Simulation summary

DFT-PBE run on gudmundite (FeSbS), (010)-oriented surface, 8.8 Å slab (remark: doubtful) finished: work function Φ = 4.72 eV
DFT-PBE run on (001)-oriented Ir2Co3 surface (Immm, #71), 12.9 Å slab finished: work function Φ = 4.87 eV
DFT-PBE run on (110)-oriented TiCrN2 surface (P4/mmm, #123), 6.3 Å slab finished: work function Φ = 3.38 eV
DFT-PBE run on (100)-oriented rutile-type rhodium dioxide surface, 6.7 Å slab finished: work function Φ = 6.30 eV